{"compound": "Co_2 cluster on Si(111):H with each top-layer Si atom bonded to one H", "system": "lowest-energy configuration found, surface reaction allowed", "method": "r2SCAN+rVV10", "remark": "an atom lies within the surface; the lowest form lies wholly beneath the top layer; it reacts with the surface, and a lower structure may well be missing", "shortest distance to a surface Si atom [Å]": 2.27, "net Bader charge on the cluster [e]": -0.10, "adhesion energy against the free cluster frozen in this shape (positive if bound) [eV]": 5.27}